{"compound": "silicon", "space_group": "#227", "system": "30° Shockley partial dislocation with an Be interstitial, Burgers vector 1/6⟨112⟩, line along ⟨110⟩, glide plane (111), core structure: glide set, with its core atoms paired along the line, one defect per 15.4 Å of line", "method": "HSE06 on r2SCAN geometries", "remark": "the same calculation in r2SCAN missed its lab check", "defect–dislocation binding energy at midgap E_F, q = 0 at the core and q = +1 in the bulk, positive for attraction [eV]": 0.97, "dislocation binding energy of the defect with charge +2, positive if attractive [eV]": 0.48, "dislocation binding energy of the defect with charge +1, positive if attractive [eV]": 0.57, "dislocation binding energy of the defect with charge 0, positive if attractive [eV]": 1.28}
{"compound": "protonolysis reaction TiF₄(g) + HBr(g) → TiBrF₃(g) + HF(g)", "method": "r2SCAN-D4//ωB97X-D3(BJ)", "remark": "the same calculation in ωB97M-V missed its lab check on activation energies", "ΔH‡ (298 K, singlet path, vs. separated reactants) [kJ/mol]": 35.4}
{"compound": "indium zinc oxide (amorphous, 5 In per 1 Zn)", "system": "In atom (neighbours O at 1.99, 2.02, 2.07 and 2.08 Å; nearest metal In at 3.25 Å; 2.17 Å from the defect) at an O vacancy (charge +2; the missing O was bonded to 3 In; nearest metals In at 1.9 Å, In at 2.0 Å, In at 2.2 Å, In at 3.7 Å and In at 3.9 Å)", "method": "LAK ΔSCF on r2SCAN geometries", "remark": "not checked against measurements; a learned potential made the glass; without the cell's charged background, about 0.2 eV higher per unit of positive charge", "core-electron binding energy shift ΔCEBE of In 3d from the In mean in the defect-free film [eV]": 0.41}
{"compound": "amorphous SiO2 with 1.4 free OH per nm²", "system": "ligand transfer O* + GeF4 → O-GeF3* + F*, which hands F to a top Si atom (originally bonded to 4 O), 1.45 nm² cell", "method": "transition-state theory on rev-vdW-DF2//r2SCAN+rVV10", "remark": "not checked against measurements; a higher saddle may lie on the way; one patch of a glass that a learned potential made; the saddle covers only a later part of the step; the site is in a strained three-membered ring; the surface is metastable, as it has a lower form", "log10(rate/s⁻¹) per free site, from the gas at 1 Torr and 150 °C": -1.4, "log10(rate/s⁻¹) per free site, from the gas at 1 Torr and 250 °C": -1.0, "log10(rate/s⁻¹) per free site, from the gas at 1 Torr and 350 °C": -0.7, "log10 k (k in s⁻¹) at 150 °C, starting from the adsorbed state": 6.3, "log10 k (k in s⁻¹) at 250 °C, starting from the adsorbed state": 7.5, "log10 k (k in s⁻¹) at 350 °C, starting from the adsorbed state": 8.2}
{"compound": "gas-phase dissociation Al(MeCp)Me2 → Al(MeCp)Me + CH3", "method": "CCSD(T)//ωB97X-D3(BJ)", "remark": "not checked against measurements", "dissociation energy at 0 K [eV]": 3.30}
{"compound": "gallium zinc oxide (amorphous, 2 Ga per 1 Zn)", "system": "O atom (bonded to 2 Ga and 2 Zn; 3.04 Å from the defect) at an O vacancy (charge 0; the missing O was bonded to 3 Ga; nearest metals Ga at 1.5 Å, Ga at 1.9 Å, Ga at 2.2 Å, Ga at 3.1 Å and Zn at 3.4 Å)", "method": "r2SCAN", "remark": "such values missed their lab check; a learned potential made the glass; includes a lasting rearrangement of the glass", "nuclear quadrupole coupling constant C_Q of ¹⁷O [MHz]": 3.50, "η_Q": 0.28}
{"compound": "clean Al(111) single-crystal surface", "system": "ordered monolayer of the phosphonic acid C6H7O3P (R-PO(OH)2 → RPO3* + H2, R = phenyl), grafting density 4.84 molecules/nm², 2 per simulation cell", "method": "rev-vdW-DF2", "remark": "the molecules pull a cation off the surface, and may etch it", "mean number of adsorbate–substrate bonds [per molecule]": 3, "average length of the bonds between the molecule's oxygen and surface aluminum [Å]": 1.80}
{"compound": "free-standing (001) slab of monoclinic (P21/c) HfO₂ with 6 cation layers", "system": "1 Ti (on Hf) per 53 Å² 2×1 cell, clean faces, dopants in the first cation layer", "method": "PBEsol on r2SCAN+rVV10 geometries", "remark": "the same calculation in r2SCAN+rVV10 missed its lab check; includes a lasting rearrangement of the host", "ΔE_seg(Ti) referenced to the slab centre (favourable if < 0) [eV per Ti]": -0.928}
{"compound": "HF-mediated splitting of the Hf–O bond in the Hf(OSiH₃)₂(OH)-OSiH₃ cluster model of hafnium silicate in aqueous media", "system": "3 additional explicit waters, etchant concentration 1 mol/L, via initial coordination of the entering group to the metal", "method": "ωB97M-V/C-PCM//B3LYP-D4", "remark": "this method missed its lab check; the metal has fewer neighbors than in many solids, so may react far more easily than its film; the metal may hold too few waters; ωB97M-V's barriers on metals are below measured ones; forms with a further bridge, which can be much lower, were left out", "ΔG‡ at 25 °C (maximum rise in G from the reactants or any prior minimum) [kJ/mol]": 62.1, "log10 of the Eyring rate constant per bond (s⁻¹) at 25 °C and 1 M etchant": 1.9}
{"compound": "TiO₂ glass", "system": "reaction Ti-O + CH3OH → Ti-OCH3 + H-O of one molecule with one Ti-O bond, product of attack on Ti with 5 O ligands, at one bond of length 2.08 Å selected for a low TS, leaving O attached to 2 Ti at 143° relative to the bond", "method": "r2SCAN+rVV10", "remark": "a learned potential made the glass; other bonds change too; the attacked bond doesn't fully break", "internuclear distance r between the attacked titanium and the leaving oxygen [Å]": 2.31, "d(Ti–O) between the attacked atom and the O from the molecule [Å]": 2.03, "distance between the O of the molecule and the transferred H [Å]": 2.65, "r(leaving O···transferred H) [Å]": 0.99}
{"compound": "amorphous In-Ga-Zn-O (In:Ga:Zn = 2:2:1)", "system": "O atom (neighbours Ga at 1.97 Å (which has 5 O), In at 2.17 Å (5 O), In at 2.32 Å (5 O), In at 2.33 Å (5 O)), undefected host, quenched structure no. 6, broadening width 1 eV, energies corrected to reproduce the experimental peak in ZnO", "method": "r2SCAN with half a core hole", "remark": "not checked against measurements; a learned potential made the glass", "O K-edge XAS peak cross-section (1st of 3 peaks) [Mb]": 1.19, "σ_abs at O K-edge peak 2 of 3 [Mb]": 0.84, "O K-edge absorption cross section at the 3rd of 3 peaks [Mb]": 1.00}
{"compound": "indium zinc oxide (amorphous, 1 In per 5 Zn)", "system": "Zn atom (bonded to 4 O at 1.97 to 2.00 Å), quenched, defect-free, sample ID 3", "method": "LAK on r2SCAN geometries", "remark": "such values missed their lab check; a learned potential made the glass", "C_Q(⁶⁷Zn) [MHz]": 5.0}
{"compound": "α-aluminum oxide", "space_group": "#167", "system": "Ca_Al-F_O associate, charge +2, spin 1, about C1 symmetry, nucleus: O with 4 Al at 1.88 to 2.15 Å and 1 O at 2.13 Å, with the most spin", "method": "r2SCAN on HSE06 geometries", "¹⁷O nuclear quadrupole coupling e²Qq/h [MHz]": -7.22, "Voronoi spin population of the atom [electrons]": 0.435}
{"compound": "wurtzite GaN", "space_group": "P63mc", "system": "In on Ga's site next to Zn on Ga's site, charge -1", "method": "r2SCAN", "remark": "such values missed their lab check", "defect-induced change in the 1s binding energy of one nitrogen atom 1.3 Å from the center of the defect (initial-state model, relative to the perfect crystal) [eV]": -0.97, "defect-induced change in the 1s binding energy of one nitrogen atom 2.3 Å from the center of the defect (initial-state model, relative to the perfect crystal) [eV]": -0.52, "defect-induced change in the 1s binding energy of one nitrogen atom 2.5 Å from the center of the defect (initial-state model, relative to the perfect crystal) [eV]": -0.83, "defect-induced change in the 1s binding energy of one nitrogen atom 2.6 Å from the center of the defect (initial-state model, relative to the perfect crystal) [eV]": -0.82, "initial-state chemical shift of the N 1s binding energy with respect to the defect-free host, averaged over 2 atoms located 3.3 Å from the center of the defect [eV]": -0.47, "defect-induced change in the 1s binding energy of one nitrogen atom 3.4 Å from the center of the defect (initial-state model, relative to the perfect crystal) [eV]": -0.88}
{"compound": "Ga₂O₃ in the amorphous phase", "system": "O atom (bonded to 3 Ga; 3.03 Å from the defect) at an O vacancy holding two H (charge +2; as one H on metal and a hydroxyl; the missing O was bonded to 3 Ga; nearest metals Ga at 1.8 Å, Ga at 1.8 Å, Ga at 2.3 Å, Ga at 2.9 Å and Ga at 3.3 Å)", "method": "HSE06 on r2SCAN geometries", "remark": "such values missed their lab check; a learned potential made the glass", "nuclear quadrupole coupling constant C_Q of ¹⁷O [MHz]": 5.64}
{"compound": "Al hopping along the coincidence-site interface of Cu(111) with Si-terminated cubic 3C-SiC(111)", "system": "periodic interface cell with 13:9 surface cells, 13.9° between the lattices, SiC strain -1.4% × -1.4%", "method": "RPBE", "remark": "the same calculation in r2SCAN missed its lab check; an idealized interface", "diffusion barrier of the Al_CuV_Cu pair along [-101] [eV]": 0.69, "diffusion barrier of the Al_CuV_Cu pair along [1-21] [eV]": 0.69}
{"compound": "decomposition of chemisorbed or physisorbed CH₃N(CH₂)CH₃ to surface-bound CH₃N(CH)CH₃ and H on Al/Ru-terminated RuAl(110)", "method": "rev-vdW-DF2", "remark": "not checked against measurements", "reaction energy at infinite separation of the adsorbed species [eV]": -0.35}
{"compound": "surface reaction Si₂H₆* → SiH₃SiH₂* + H* on silicon-terminated NbSi₂(10-12) precovered with 3.9 N(CH₃)₂/nm²", "system": "1.53 nm² of surface per periodic cell", "method": "RPBE//rev-vdW-DF2", "remark": "the surface itself rearranges; the layer rearranges into a higher form than its reference, and a lower one may exist; an adsorbed state may be short-lived", "activation barrier for the back reaction starting from separately adsorbed products [eV]": 0.85}
{"compound": "Cu(111) without adsorbates", "system": "one impact of a neutral 50 eV Ar atom, 0° incidence along the surface normal, b = 1.39 Å and b = 1.43 Å for two top-layer Cu atoms, T_s = 0 K", "method": "r2SCAN molecular dynamics", "remark": "not checked against measurements; a longer run might end differently; one trajectory, not a mean", "number of bonds of the slab remaining broken among retained atoms, after relaxation": 11, "count of newly formed bonds among the remaining slab atoms after relaxation": 3}
{"compound": "F/a-HfO₂ at 6.7 F atoms nm⁻²", "system": "Ru atom (bonded to 10 C, and to Hf of the surface) of intact adsorbed RuCp2, areal coverage of 0.84 per square nanometer", "method": "r2SCAN ΔSCF on r2SCAN+rVV10 geometries", "remark": "its lab check passed, but had no case like this; one small patch, and a learned potential made the glass; the surface is metastable, as it has a lower form; its calibration, in a metal, may not carry over; less sure for a transition metal in a compound", "Ru 3d5/2 binding energy (referenced to the vacuum level of the adsorbate-free surface, calibrated to one measured line) [eV]": 286.30}
{"compound": "gallium zinc oxide (amorphous, 1 Ga per 1 Zn)", "system": "O atom (bonded to 2 Ga and 1 Zn; 3.91 Å from the defect) at an O vacancy (charge +2; the missing O was bonded to 2 Ga and 2 Zn; nearest metals Ga at 1.9 Å, Zn at 2.2 Å, Zn at 2.3 Å, Ga at 3.3 Å and Zn at 3.6 Å)", "method": "LAK on r2SCAN geometries", "remark": "such values missed their lab check; a learned potential made the glass; includes a lasting rearrangement of the glass", "nuclear quadrupole coupling constant C_Q of ¹⁷O [MHz]": 5.06}
{"compound": "interstitial oxygen in amorphous indium zinc oxide (In:Zn = 1:2)", "system": "at a site where it rests at charge 0 as a peroxide ion, with O bonded to Zn at 1.97 Å, Zn at 2.08 Å, and O bonded to In at 2.13 Å, In at 2.23 Å, Zn at 2.42 Å", "method": "HISS", "remark": "a learned potential made the glass; not checked against measurements, and a related check on crystals missed; a single hole may be bound too weakly; one site in one model; includes a lasting rearrangement of the glass", "E_CBM - E(−/2−) [eV]": 1.49, "E(−/2−) - E_VBM [eV]": 1.45}
{"compound": "cubic indium(III) oxide", "system": "Mg_In-Si_In associate, charge 0, C1 symmetry, local vibrational mode: the 6th highest of 6 found about its light atoms, in a phonon gap", "method": "r2SCAN", "remark": "the structure may be metastable in r2SCAN; further local modes may be missing; may lie within the host's longitudinal optical band", "fractional contribution of the defect's magnesium atom to the kinetic energy of the mode": 0.13, "fraction of the mode's kinetic energy on one O atom 2.15 Å from the defect Mg atom": 0.10, "fraction of the mode's kinetic energy on one O atom 1.67 Å from the defect Si atom": 0.08, "kinetic energy distribution (KED) fraction for one oxygen atom in the vicinity of the defect": 0.06, "fraction of the mode's kinetic energy on an O atom 1.69 Å from the defect's Si (larger fraction of 2 such atoms)": 0.06, "fraction of the mode's kinetic energy on one O atom 1.70 Å from the defect Si atom": 0.05}
{"compound": "Si2N2O", "space_group": "Cmc21", "system": "C on N's site next to C on N's site, charge 0, spin 1, about C1 symmetry, nucleus: N with 3 Si at 1.72 to 1.73 Å, 2.83 Å from the atom with the most spin", "method": "r2SCAN on HSE06 geometries", "¹⁴N quadrupole coupling constant e²qQ/h [MHz]": -2.03, "Voronoi spin population of the atom [electrons]": 0.035}
{"compound": "gaseous Te(OH)(OtBu)", "system": "name: (tert-butoxo)(hydroxo)tellurium", "method": "ωB97X-D3(BJ)", "Hirshfeld partial charge on tellurium [e]": 0.30, "Hirshfeld charge of the hydroxo ligand [e]": -0.15, "Hirshfeld charge on the tert-butoxide ligand [e]": -0.15}
{"compound": "rutile GeO2", "space_group": "P42/mnm", "system": "N on O's site next to N on O's site, charge -1, C1 symmetry, local vibrational mode: the highest of 2", "method": "RPBE at r2SCAN's lattice", "remark": "its lab check passed, but had no case like this", "mode frequency (harmonic) [cm-1]": 929}
{"compound": "lone CH₄ molecule on free-standing monolayer 1H-MoS₂ with a hole of one ring made by removing three Mo and three S columns", "system": "in the physisorbed state", "method": "r2SCAN+rVV10", "remark": "the well may be in a higher spin state; the molecule can also react with the sheet", "largest atomic shift in the 2D host lattice [Å]": 0.04, "total spin moment M_s [Bohr magnetons]": 0.00}
{"compound": "anatase TiO₂ supercell of 16 formula units with 3 Sb and 1 Li substituting for Ti", "system": "most stable configuration found, fully relaxed cell, C2 symmetry, ideal anatase axes with a ≤ b", "method": "PBEsol on r2SCAN+rVV10 geometries", "remark": "not checked against measurements", "mean Born dynamical charge of lithium in the a direction [e]": 1.37, "average Born effective charge of Li along the b axis [e]": 1.37, "mean lithium Born dynamical charge along c [e]": 1.16, "mean Born dynamical charge of oxygen in the a direction [e]": -2.78, "average Born effective charge of O along the b axis [e]": -2.78, "mean oxygen Born dynamical charge along c [e]": -2.51}
{"compound": "reaction Ta(CH3)3Cl2(g) + (CH3)3CNH2(g) → TaN(s) + 5/4 CH2CCH2(g) + 13/4 CH4(g) + 2 HCl(g)", "method": "RPBE//rev-vdW-DF2", "remark": "this method missed its lab check, putting depositions too far uphill", "ΔE_rxn (electronic) [eV]": 0.50, "reaction free energy ΔG(T = 200 °C, p_i = 1 bar for each gas) [eV]": -2.57, "reaction free energy ΔG(T = 300 °C, p_i = 1 bar for each gas) [eV]": -3.12, "reaction free energy ΔG(T = 400 °C, p_i = 1 bar for each gas) [eV]": -3.66}
{"compound": "wurtzite zinc(II) oxide", "space_group": "#186", "system": "In_Zn-V_Zn associate, net spin moment: 1 μB for charge 0, 0 μB for charge -1", "method": "HISS", "remark": "such values missed their lab check", "free-to-bound emission linewidth at 0 K (electron capture in charge state 0) [eV]": 0.49}
{"compound": "indium(III) phosphide", "space_group": "#216", "system": "Ti_In at the In core of the 30° Shockley partial dislocation, Burgers vector 1/6⟨112⟩, line along ⟨110⟩, glide plane (111), core structure: glide set, with its core atoms paired along the line, one defect per 16.7 Å of line", "method": "dielectric-dependent r2SCAN hybrid on r2SCAN geometries", "remark": "the same calculation in r2SCAN missed its lab check in Si", "dislocation binding energy of the defect with charge 0, positive if attractive [eV]": 0.24}
{"compound": "initially bare CoSi2(111), ending in a Si-Co-Si trilayer, after adsorbing 3.6 S per nm²", "system": "reaction 1/2 S2(g) → S(surface), 1.10 nm² cell", "method": "r2SCAN+rVV10", "remark": "not checked against measurements; a rebuilt layer, which a real surface needn't reach", "coverage-averaged reaction energy, 0 → this coverage [eV]": -2.11, "ΔE_r averaged over the coverage interval starting at 0.9 nm⁻² and ending at this coverage [eV]": -2.13}